Calculated properties

MS-PBEl gives MoSiO<sub>2</sub> in No. 156 a D(E) averaged from about 0.2 eV below to about 0.2 eV above E<sub>F</sub> of 0.304 states/eV per atom and a ⟨v<sub>F</sub>⟩ of 5.769 10⁵ m/s.
PBEsol predicts that a 2D sheet of HfZrS<sub>2</sub>Te<sub>2</sub> (ΔL/L<sub>0</sub> = +1.5% along the in-plane direction orthogonal to a shortest lattice vector, other dimensions clamped) has a lowest optical phonon frequency at Γ (imaginary shown as negative) of 60.43 cm-1.